r²SCAN+rVV10 predicts that P6/mmm ScB2(10-11) on Pm-3m RuAl(110) has a W$_{sep}$ of 3.89 J m⁻², a shortest interfacial contact distance of 2.11 Å and a contact potential of -0.991 eV. HSE06+SOC predicts that a GeSn (Sn fraction 0.125)/Si$_{0.34375}$Ge$_{0.5625}$Sn$_{0.09375}$ heterostructure, coherently strained to (001)-oriented Ge has a conduction band offset E$_c$(Si$_{0.34375}$Ge$_{0.5625}$Sn$_{0.09375}$) − E$_c$(Ge$_{0.875}$Sn$_{0.125}$) of 0.0669 eV, a valence band offset E$_v$(Ge$_{0.875}$Sn$_{0.125}$) − E$_v$(Si$_{0.34375}$Ge$_{0.5625}$Sn$_{0.09375}$) of 0.393 eV and a calculated band gap of Si$_{0.34375}$Ge$_{0.5625}$Sn$_{0.09375}$ of 0.843 eV. r²SCAN+rVV10 with HSE06 band edges gives CaNb$_2$O$_6$ (010) (Pbcn) covered by Ag (111) (Fm-3m), lattice match 2 (remark: this method failed a lab check: a barrier's change between two metals on one substrate) an electron Schottky barrier of 1.09 eV and a hole Schottky barrier of 4.19 eV. r²SCAN+rVV10 predicts that P21/m Bi2In4S9(001) on F-43m GaSb(110) has a W$_{sep}$ of 0.709 J m⁻², a shortest interfacial contact distance of 2.36 Å and an interface dipole of -0.352 eV.